We ran hybrid DFT (HSE06) on interstitial O atom in the vicinity of the a-Al₂O₃/a-InGaZn₄O₇ interface (2.5 Å into the amorphous InGaZn4O7 from interface 2, bonded to 3 In at charge 0, bonded to 3 In at charge -2, Fermi level at the VBM of amorphous InGaZn4O7, against O2 molecules) (remark: one site in one model; the defect moves or rebonds away from this site; not checked against measurements) and found that its defect formation energy in charge state 0 is 0.83 eV.
We ran RPBE//rev-vdW-DF2 on MoCpN(CO)2 adsorbed on Mo(110) (remark: the same calculation in rev-vdW-DF2 missed its lab check) and found that its formation energy with Mo(s), CH₄(g), H₂O(g), NH₃(g) and H₂(g) as reference species is 6.68 eV.
When cyclic surface species [C(C(CH₂)₂)CH(O)CHC(C)CHCH] on Ru(0001) is calculated with r2SCAN+rVV10//rev-vdW-DF2 (remark: the same calculation in rev-vdW-DF2 missed its lab check), the E_f [CH₄(g)/H₂O(g)/H₂(g) reference] is 9.49 eV.
We ran r2SCAN+rVV10//rev-vdW-DF2 on Ir(PF3) adsorbed on Ir(111) (remark: the same calculation in rev-vdW-DF2 missed its lab check) and found that its formation energy (reference phases: Ir(s), HF(g), PH₃(g), H₂(g)) is -1.84 eV.
When atomic Cu adsorbed on Al-terminated θ-CuAl2(001) precovered with 5.5 Cl per nm² (in-plane cell area 1.46 nm²) is calculated with RPBE//rev-vdW-DF2 (remark: the same calculation in rev-vdW-DF2 missed its lab check on clean surfaces; the surface itself rearranges; an adsorbed atom has sunk below the surface), the ΔE_form vs. Cu(s) is -0.13 eV and the change in E_ads with respect to the pristine surface (positive = less strongly bound) is -0.45 eV.
We ran RPBE//rev-vdW-DF2 on CCHC adsorbed on Rh(111) with an I precoverage of 4.0 nm⁻² (in-plane cell area 1.01 nm²) (remark: the same calculation in rev-vdW-DF2 missed its lab check on clean surfaces) and found that its formation energy w.r.t. CH₄(g) + H₂(g) is 5.60 eV and its change in E_ads with respect to the pristine surface (positive = less strongly bound) is 0.70 eV.
When a substitutional chlorine impurity (Cl_O) in amorphous InGaZnO₄ prepared by melt quenching at 270 K/ps (EF = E_CBM, chemical potentials from ½Cl₂ and ½O₂, O site with bonds of 1.87 Å to Ga, 2.03 and 2.05 Å to Zn and 2.26 Å to In before substitution) is calculated with DFT (r2SCAN) (remark: a learned potential made the glass; not checked against measurements; one site in one model; in a larger cell the conduction band may take its electrons; includes a lasting rearrangement of the glass), the formation energy in charge state -1 is 2.27 eV.
When the Al(CH₃CH(CH₂)CH₃)I adsorbate on the Al₃Ta(110) slab with a terminating Al layer is calculated with optB88-vdW//rev-vdW-DF2 (remark: the same calculation in rev-vdW-DF2 missed its lab check), the formation energy (reference phases: Al(s), CH₄(g), HI(g), H₂(g)) is 0.13 eV.
We ran r2SCAN+rVV10//rev-vdW-DF2 on CH3C(CH2)CH2 adsorbed on Al/Rh-terminated RhAl(110) (remark: the same calculation in rev-vdW-DF2 missed its lab check) and found that its formation energy w.r.t. CH₄(g) + H₂(g) is 3.05 eV.
When interstitial fluorine in amorphous indium gallium zinc oxide (In:Ga:Zn = 3:2:1) (site occupied as fluoride at defect charge -1, F shared by two In cations 2.17 and 2.17 Å away, electron chemical potential at the CBM, ½F₂ reference state) is calculated with HISS (remark: a learned potential made the glass; not checked against measurements; one site in one model), the formation energy in charge state -1 is -4.04 eV.
We ran rev-vdW-DF2 on SiBr2I adsorbed on Si-terminated C49-TiSi2(021) (axes a < c < b) (remark: this method missed its lab check; the surface itself rearranges; a bond is so stretched that an adsorbate may be little more than its pieces; some starts fell apart, so it may be short-lived) and found that its formation energy ΔEf with respect to gaseous HBr, SiH₄, HI and H₂ is -3.51 eV.
When adsorbed CH on Al-terminated Al₃Ti(110) is calculated with optB88-vdW//rev-vdW-DF2 (remark: the same calculation in rev-vdW-DF2 missed its lab check), the formation energy w.r.t. CH₄(g) + H₂(g) is 1.17 eV.
We ran hybrid DFT (HSE06) on an interstitial O2 molecule in amorphous In-Ga-Zn oxide (In:Ga:Zn = 2:3:1) (at a site beside a void where it rests at charge 0 as a triplet O2 molecule, with O bonded to no metal, and O bonded to no metal, Fermi level at the conduction band minimum, against O2 gas) (remark: a learned potential made the glass; not checked against measurements, and a related check on crystals missed; without dispersion; one site in one model; includes a lasting rearrangement of the glass) and found that its formation energy in charge state -1 is 0.55 eV.
We ran RPBE//rev-vdW-DF2 on CH2CNC adsorbed on Co(0001) (remark: the same calculation in rev-vdW-DF2 missed its lab check) and found that its E_f [CH₄(g)/NH₃(g)/H₂(g) reference] is 6.28 eV.
When SiC adsorbed on Ni-terminated δ-Ni₂Si(100) (axes b < a < c) is calculated with optB88-vdW//rev-vdW-DF2 (remark: the same calculation in rev-vdW-DF2 missed its lab check; the surface itself rearranges), the E_f [CH₄(g)/SiH₄(g)/H₂(g) reference] is 2.06 eV.
When a missing O atom near the SiO₂-on-Si₃N₄ interface (interface 2, depth 2.6 Å into a-SiO₂, first shell of 2 Si, Fermi energy at the a-Si₃N₄ VBM, molecular O₂ as reference) is calculated with hybrid DFT (HSE06) (remark: one site in one model; not converged with the cell's size; not checked against measurements), the defect formation energy in charge state +2 is 3.22 eV.
We ran HISS on interstitial H near the SiO₂/GaN interfaces on both polar faces (2.2 Å into the GaN from interface 2, the N face, (000-1), of GaN against SiO2, bonded to 1 N at charge +1, bonded to 3 Ga at charge -1, Fermi level at the VBM of GaN, against H2 molecules) (remark: one site in one model; not checked against measurements) and found that its defect formation energy in charge state +1 is -1.87 eV, its defect formation energy in charge state 0 is 3.05 eV and its defect formation energy in charge state -1 is 5.10 eV.
When a-In-Zn-O (In:Zn = 1:5) containing an F_i defect (site where it relaxes to a fluoride ion in the -1 charge state, d(F–Zn) = 2.07, 2.10, 2.31 Å, EF = EC, μ_F = ½E(F₂)) is calculated with HSE06 (relaxed in HSE06) (remark: a learned potential made the glass; not checked against measurements; one site in one model), the formation energy in charge state -1 is -2.51 eV.
When SiClCH3 adsorbed on Si-terminated NiSi2(111) is calculated with r2SCAN+rVV10//rev-vdW-DF2 (remark: the same calculation in rev-vdW-DF2 missed its lab check), the formation energy ΔEf with respect to gaseous CH₄, SiH₄, HCl and H₂ is -0.93 eV.
We ran DFT (r2SCAN) on the N-for-O substitution in amorphous In-Zn oxide with 2 In to every 1 Zn (O site with d(O–Zn) = 2.09 Å and d(O–In) = 2.15, 2.17, 2.21 Å in the defect-free cell, εF at CBM, μ = ½E(N₂) and ½E(O₂)) (remark: a learned potential made the glass; not checked against measurements, and a related check on crystals missed; a single hole may be bound too weakly; one site in one model) and found that its formation energy in charge state 0 is 4.61 eV.
We ran rev-vdW-DF2 on Mo(N(CH3)2)2 adsorbed on Mo/N-terminated β-Mo2N(001) (remark: this method missed its lab check) and found that its formation energy (reference phases: Mo(s), CH₄(g), NH₃(g), H₂(g)) is 2.16 eV.
When Si₂* on the Si-terminated RhSi(011) surface (MnP structure type, axes b < a < c) is calculated with optB88-vdW//rev-vdW-DF2 (remark: the same calculation in rev-vdW-DF2 missed its lab check), the formation energy w.r.t. SiH₄(g) + H₂(g) is -0.46 eV.
When the cyclo-CH₂CH₂CHCHCH adsorption structure on HfN(100) with Hf/N surface termination is calculated with rev-vdW-DF2 (remark: this method missed its lab check; the program warned about an electronic state), the formation energy w.r.t. CH₄(g) + H₂(g) is 3.89 eV.
We ran optB88-vdW//rev-vdW-DF2 on Ir(cyclo[C(CHCH3)CHCHCHCH])(cod) adsorbed on Al/Ir-terminated IrAl(110) (cod: 1,5-cyclooctadiene) (remark: the same calculation in rev-vdW-DF2 missed its lab check) and found that its formation energy referenced to solid Ir and gas-phase CH₄ and H₂ is 13.64 eV.